Computed values

[rev-vdW-DF2] hexagonal GaB5N6 (space group No. 189) (remark: doubtful: the cell and its end members may not have kept one structure): energy of mixing from BN and GaN in the P-6m2 structure = 152.4 meV/atom
[LAK] orthorhombic GaBN2 (space group No. 38) (remark: doubtful: it includes the strain energy of another functional's geometry): energy of mixing from BN and GaN in the P-6m2 structure = 205.1 meV/atom